{"compound": "ordered In0.2Al0.8P0.4As0.6", "space_group": "R3m, no. 160", "method": "r2SCAN meta-GGA", "conduction-band effective mass [m_0]": 0.34}
{"compound": "BeTlAlSe4", "space_group": "I-4, no. 82", "method": "r2SCAN meta-GGA", "conduction-band effective mass [m_0]": 0.17}